Formula  Space group  System  Functional  Remark  Result
dried a-SiO2 with strained, exposed Si atoms and 1.4 free OH groups per nm²  -  N atom (in C9H24N3Zr; bonded to 2 C and Zr; N-C 1.44 to 1.45 Å, N-Zr 2.04 Å) of reacted Zr(NEtMe)4 (split into C9H24N3Zr (on O and Si) and C3H8N (on Si)), 0.69 nm⁻² coverage  HSE06 ΔSCF on r²SCAN+rVV10 geometries  not checked against measurements; one small patch, and a learned potential made the glass; the surface is metastable, as it has a lower form; other products may be lower  N 1s core-level shift (CLS) referenced to N bonded to 2 C and Zr in a free Zr(NMeEt)4 molecule 0.27 eV
gaseous i-C3F7CN  -  name: heptafluoroisobutyronitrile  ωB97M-V//ωB97X-D3(BJ)  not checked against measurements; DFT may falsely share the charge between the ion's pieces  adiabatic ionization energy (the cation is much stretched) 12.34 eV
substrate-free HfO2 film 5 cation layers thick, cut parallel to the (-111) plane of the monoclinic P21/c crystal  -  each surface carrying 3 added NH3 per 44 Å²  one-shot HSE06 on r²SCAN+rVV10 orbitals and geometries  this method missed its lab check; sensitive to the arrangement of H; the k-mesh can miss a band edge  mean bulk-based ionization potential (IP) of the top and bottom surfaces 5.21 eV
dissociative electron ionisation of an isolated SiFI molecule giving neutral SiF, I⁺ and 2 outgoing electrons  -  -  B2GP-PLYP-D3(BJ)//ωB97X-D3(BJ)  not checked against measurements  thermodynamic threshold (T = 0 K) 13.33 eV
Au at an Ta site in a-Ta36Si14N50  -  avg. over sites  r²SCAN  a learned potential made the glass  net atomic charge of Au from Bader analysis 0.14 e; atomic volume of Au from Bader analysis 17.2 Å³; local magnetic moment of Au 0.0 μ_B; nearest-neighbor distance of Au 2.11 angstrom
wolfram  Im-3m  substitutional Te atom  LAK + defect scattering theory  spin-orbit coupling would change it  dρ_0/dc (c → 0) 9.58 μΩ cm per at.%
zinc-blende SiGe  -  interstitial Ge, chemically ordered alloy, total spin moment of 0 μ_B in the +2 charge state and 1 μ_B in the +1 charge state  HISS  one charge is never the lowest (negative U); such barriers missed their lab check, and real ones can be far lower  Eb (Marcus), electron capture, q = +2 0.15 eV; Eb (Marcus), hole capture, q = +1 1.82 eV
GaN(0001), with OH on three in four of the top Ga atoms and H2O on the rest  -  etch step *Ga + *OH + HF(g) → *Ga-F + H2O(g) (HF turning OH into H2O), 1.05 nm² cell  r²SCAN+rVV10  not checked against measurements; a higher saddle may lie on the way; the polar slab has an unscreened field; the saddle covers only a later part of the step; the surface is metastable, as it has a lower form  barrier height measured from the initial state of the reaction path 0.28 eV; energy of the TS referenced to the separated reactants -0.70 eV; overall barrier height with desorption, max(Ej − Ei) for state j after state i 0.68 eV
amorphous InGaZnO4  -  Zn atom (bonded to 4 O; 3.43 Å from the defect) at interstitial H (charge -1; as a hydroxyl; nearest metals Ga at 2.3 Å, Ga at 2.5 Å, Zn at 2.8 Å, In at 2.9 Å and In at 3.0 Å)  LAK on r²SCAN geometries  such values missed their lab check; a learned potential made the glass; it may ionize in a larger cell; metals trap two of the electrons, and in HSE06 such forms are almost never as stable as charge +1; includes a lasting rearrangement of the glass  C_Q(⁶⁷Zn) 24.0 MHz
carbon  Fd-3m  substitutional F atom, charge -1, spin 1, about C3v symmetry, nucleus: F with 1 C at 1.33 Å, part of the defect, 2.02 Å from the atom with the most spin  PBEsol on HSE06 geometries  -  Voronoi atomic spin population ρ 0.132 electrons
B2 ReTi  -  DFT-r2SCAN optimised crystal structure  LAK + Boltzmann transport with a constant relaxation time  the same calculation in r2SCAN missed its lab check on Hall coefficients for a constant mean free path  ordinary low-field Hall coefficient RH at 295 K (negative for electrons) 1.29 ×10⁻¹⁰ m³/C
amorphous In-Ga-Zn oxide (In:Ga:Zn = 2:1:1)  -  In atom (with a share of the trapped electrons; neighbours O at 2.15, 2.20, 2.31 and 2.42 Å; nearest metal In at 2.81 Å; 1.83 Å from the defect) at an O vacancy (charge 0; the missing O was bonded to 2 In and 2 Zn; nearest metals In at 1.3 Å, In at 1.8 Å, Zn at 2.3 Å, Zn at 2.7 Å and Ga at 3.5 Å)  HSE06 on r²SCAN geometries  such values missed their lab check, which had only other elements; a learned potential made the glass; includes a lasting rearrangement of the glass  C_Q (e²qQ/h) of ¹¹⁵In -293 MHz; electric-field-gradient (EFG) asymmetry η 0.58
substitutional Te at the Σ5(310)[001] symmetric tilt grain boundary in fcc Cu  -  GB area per Te atom 0.20 nm², pulled perpendicular to the GB at 0 K with Poisson contraction suppressed, GBs spaced 12 Å apart in a 40-site bicrystal of minimum transverse size 3.6 Å, strain referred to the length L0 of the pure bicrystal  r²SCAN  -  distance between the Cu-Cu neighbours that the load stretches most (at the highest stress) 3.73 Å; radius of the largest void, to the nearest nucleus (at the highest stress) 2.2 Å; largest lateral slip between neighbouring atoms (at the highest stress) 0.6 Å
the gas-phase dissociation GaCl3(CO)⁻ → GaCl2(CO) + Cl⁻  -  -  ωB97M-V//ωB97X-D3(BJ)  not checked against measurements  0 K dissociation energy 2.48 eV
non-crystalline In-Ga oxide of metal composition In:Ga = 3:1  -  In atom (neighbours O at 2.15, 2.22, 2.25, 2.26, 2.28 and 2.31 Å; nearest metal In at 3.31 Å; 4.7 Å from the defect) at an O vacancy (charge +1; the missing O was bonded to 3 In and 1 Ga; nearest metals Ga at 1.9 Å, In at 2.1 Å, In at 2.4 Å, In at 2.5 Å and In at 3.7 Å)  r²SCAN  a learned potential made the glass; this form is never the stable one in HSE06  integrated s spin density within the atom's PAW sphere 0.004 electrons; p contribution to the atom's net spin in its projector augmented-wave (PAW) sphere 0.003 electrons; d contribution to the atomic spin moment inside the PAW sphere 0.002 electrons
hydroxylated bixbyite In2O3(111), with 3.4 bridging OH per nm²  -  reaction O-H* + In(acac)3 → O-In(acac)2* + Hacac (first ligand exchange), 1.78 nm² cell  rev-vdW-DF2//r²SCAN+rVV10  r2SCAN+rVV10 missed its lab check on barriers  overall kinetic barrier for reaction and desorption (largest cumulative climb between any state and a later one) 1.15 eV